First-principles data

According to DFT-r2SCAN, orthorhombic Nd₂NiB₁₀ (space group Pbam) has an elastic tensor component C44 of 118 GPa, an elastic tensor component C55 of 122 GPa and an elastic tensor component C66 of 200 GPa.
According to GW (G₀W₀@r2SCAN), orthorhombic vanadyl arsenate (space group Pnma) has a calculated direct band gap of 3.96 eV, a Z(VBM) of 0.72, a QP weight at the CBM of 0.71, a calculated band gap in the presence of spin-orbit coupling of 3.96 eV and a calculated min. direct gap (incl. SOC) of 3.96 eV.
According to DFT-r2SCAN, Ni4Au2Si7 (space group C2/m) has an average volume per atom of 14 A^3/atom.
At the DFT-r2SCAN level, triclinic Sc₃CrMn₈ (space group P1) shows a volume scaling exponent of the magnetic moment of 0.85 and a B of 62.0 GPa.
According to r2SCAN shifted to the HSE06 gap, Bi(TeO3)F (space group P21/m) has a direct optical absorption onset E_onset at 1 μm⁻¹ of 4.80 eV, a calculated absorption onset relative to the band gap of 0.38 eV, a direct optical absorption onset E_onset at 10 μm⁻¹ of 5.04 eV, a direct contribution to the absorption coefficient at 589 nm of 0.00 per μm and a theoretical maximum power conversion efficiency of a 0.5 μm thick solar cell from direct absorption of 0.0 %.
According to r2SCAN+rVV10, BaLaNiTe3 (space group Cmcm) has a formation energy of -1.4 eV atom⁻¹.
According to DFT-r2SCAN, orthorhombic BaPdH₄ (space group Cmcm) has an average volume per atom of 12 A^3/atom.
At the DFT-r2SCAN level, hexagonal SrCo₂In₉ (space group P6/mmm) shows a Co–In nearest-neighbor distance of 2.51 Å and a Sr–In nearest-neighbor distance of 3.79 Å.
According to DFT-r2SCAN, orthorhombic LaAl₅ (space group Cmmm) has a calculated band gap E_g of 0.0 eV.
According to DFT-r2SCAN, Ni8Al2Sb (space group C2/m) has a CIE L* of 80, a CIE 1976 a* coordinate of 0.00, a b* of 10 and a CIELAB chroma C* of 10.
According to DFT-r2SCAN, Mg6IrGa2 (space group P-62m) has a shear modulus G of 39.3 GPa, a modulus of elasticity of 97.2 GPa, a Poisson's ratio ν of 0.24, a ρ of 4.71 g/cm3, a B of 60.9 GPa and a universal anisotropy index A^U of 0.08.
According to r2SCAN+U, tetragonal calcium manganese oxide has a conduction-band effective mass of 0.65 mₑ.